DFT results

1. cubic diamond (carbon), substitutional Ca atom, charge -1, 1 unpaired electron, no free-carrier scattering, 1e20 defects/cm³: r2SCAN + T-matrix and Boltzmann transport (remark: this method missed its lab check on dopants that give free carriers; leaves out scattering by the defect's spin or reorientation) lattice thermal conductivity at 300 K (with only the defect's mass change) 808 W/(m K), lattice thermal conductivity at 300 K (with only the defect's force-constant change) 521 W/(m K)
2. 4H-SiC (space group P63mc), interstitial Mg, 4H polytype, charge +2, no free-carrier scattering, 1e20 defects/cm³: PBEsol (partly with r2SCAN force constants) + T-matrix and Boltzmann transport (remark: the same calculation in r2SCAN missed its lab check on dopants that give free carriers; the defect's scattering is probably a little low; from a small supercell, whose images affect the defect strongly) lattice thermal conductivity at 300 K (perpendicular to c) 275 W/(m K), lattice thermal conductivity at 300 K (along c) 241 W/(m K)
3. corundum (alumina), Ag-on-Al substitution, charge -2, Ag relaxed off the site, no free-carrier scattering, 1e20 defects/cm³, averaged over directions: r2SCAN + T-matrix and Boltzmann transport (remark: this method missed its lab check on dopants that give free carriers; may not be converged in the phonon mesh) lattice thermal conductivity at 300 K (with only the defect's mass change) 30.9 W/(m K)
4. aluminum nitride, Mo-on-Al substitution, charge +1, 2 unpaired electrons, no free-carrier scattering, 1e20 defects/cm³: PBEsol (partly with r2SCAN force constants) + T-matrix and Boltzmann transport (remark: the same calculation in r2SCAN missed its lab check on dopants that give free carriers; the defect's scattering is probably a little low; leaves out scattering by the defect's spin or reorientation) lattice thermal conductivity at 300 K (perpendicular to c) 122 W/(m K), lattice thermal conductivity at 300 K (along c) 119 W/(m K)
5. zincblende Ge0.5Si0.5, Al in an interstitial position, ordered model, charge +1, no free-carrier scattering, 1e20 defects/cm³: PBEsol (partly with r2SCAN force constants) + T-matrix and Boltzmann transport (remark: the same calculation in r2SCAN missed its lab check on dopants that give free carriers; from a small supercell, whose images affect the defect strongly; the real, disordered material conducts heat much less well) lattice thermal conductivity at 300 K (free paths limited by boundaries to 20 nm) 7.39 W/(m K), lattice thermal conductivity at 300 K (free paths limited by boundaries to 100 nm) 15.4 W/(m K), lattice thermal conductivity at 300 K (free paths limited by boundaries to 1000 nm) 31.5 W/(m K)
6. wurtzite InN (space group P63mc), F on N's site, charge +2, no free-carrier scattering, 1e20 defects/cm³: r2SCAN + T-matrix and Boltzmann transport (remark: this method missed its lab check on dopants that give free carriers; the defect's scattering is probably a little low) lattice thermal conductivity at 300 K (perpendicular to c) 54.4 W/(m K), lattice thermal conductivity at 300 K (along c) 55.6 W/(m K)
7. zinc oxide, S-on-O substitution, neutral, averaged over directions: r2SCAN + T-matrix and Boltzmann transport (remark: this method missed its lab check) lattice thermal conductivity at 300 K (1e17 defects/cm³) 48.1 W/(m K), lattice thermal conductivity at 300 K (1e18 defects/cm³) 48.0 W/(m K), lattice thermal conductivity at 300 K (1e19 defects/cm³) 46.8 W/(m K), lattice thermal conductivity at 300 K (1e20 defects/cm³) 39.4 W/(m K), lattice thermal conductivity at 300 K (1e21 defects/cm³) 22.6 W/(m K)
8. MgO (space group Fm-3m), S on O's site, neutral: HSE06 (partly with r2SCAN force constants) + T-matrix and Boltzmann transport (remark: the same calculation in r2SCAN missed its lab check) lattice thermal conductivity at 300 K (1e17 defects/cm³) 54.8 W/(m K), lattice thermal conductivity at 300 K (1e18 defects/cm³) 54.7 W/(m K), lattice thermal conductivity at 300 K (1e19 defects/cm³) 53.0 W/(m K), lattice thermal conductivity at 300 K (1e20 defects/cm³) 43.2 W/(m K), lattice thermal conductivity at 300 K (1e21 defects/cm³) 25.0 W/(m K)